DFT results

Zr7C3N4 (Cm), As substituting for N (site 2 of 4), 1 in 12 | r2SCAN+rVV10 | density of electronic states g(E) within roughly 0.4 eV on either side of the Fermi level 0.246 states/eV per atom
RhTi2Si2 (P4/mbm), neutral rhodium vacancy (V(Rh)), 30-atom simulation cell | r2SCAN meta-GGA | density of electronic states g(E) within roughly 0.4 eV on either side of the Fermi level 0.566 states/eV per atom
In4N2AsSb (Pmm2), neutral Sb vacancy, 32-atom cell | DFT-LDA | density of electronic states g(E) within roughly 0.4 eV on either side of the Fermi level 0.239 states/eV per atom
Sc3Y3P2As3Sb (Cm) | r2SCAN+SOC | density of electronic states g(E) within roughly 0.4 eV on either side of the Fermi level 0.115 states/eV per atom
Fe2LaBa3O9 (P-3m1), neutral antisite lanthanum on the barium sublattice (La(Ba)) (12-fold site), 30-atom simulation cell | DFT (PBEsol) (remark: doubtful: the average over energy may be far from the value at the Fermi level itself, and can even change the other way) | density of electronic states g(E) within roughly 0.4 eV on either side of the Fermi level 0.367 states/eV per atom
alpha-Ta2C (P-3m1) | r2SCAN meta-GGA | density of electronic states g(E) within roughly 0.4 eV on either side of the Fermi level 0.250 states/eV per atom | polycrystalline shear modulus in the Voigt-Reuss-Hill approximation 148.3 GPa | polycrystalline Young's modulus (Hill) 376.7 GPa | elastic modulus C11 492.8 GPa | elastic modulus C12 172.8 GPa | elastic modulus C13 147.4 GPa
MnIrCoAl (F-43m) | HSE06 hybrid DFT | density of electronic states g(E) within roughly 0.4 eV on either side of the Fermi level 0.435 states/eV per atom | electron spin polarization in an energy window around E_F -36.57 % | largest on-site spin moment 3.763 μ_B
Nb5SnGe2 (Fmmm), neutral Ge vacancy (site 1 of 2), 32-atom cell | r2SCAN meta-GGA | density of electronic states g(E) within roughly 0.4 eV on either side of the Fermi level 0.437 states/eV per atom
In5AgMg4 (P4/mmm), neutral antisite magnesium on the indium sublattice (Mg(In)) (site 1 of 3), 40-atom simulation cell | r2SCAN meta-GGA | density of electronic states g(E) within roughly 0.4 eV on either side of the Fermi level 0.370 states/eV per atom
CuAgBa2 (P-1) | WC | density of electronic states g(E) within roughly 0.4 eV on either side of the Fermi level 0.669 states/eV per atom
GaAg5Ba6 (C2/m), neutral silver vacancy (V(Ag)) (site 1 of 3), 24-atom simulation cell | r2SCAN meta-GGA | density of electronic states g(E) within roughly 0.4 eV on either side of the Fermi level 0.790 states/eV per atom
Ir3Ti2Zr3 (P6_3/mcm), iron-on-iridium substitution (Fe(Ir)), doped with 8.33% iron | r2SCAN meta-GGA | density of electronic states g(E) within roughly 0.4 eV on either side of the Fermi level 0.942 states/eV per atom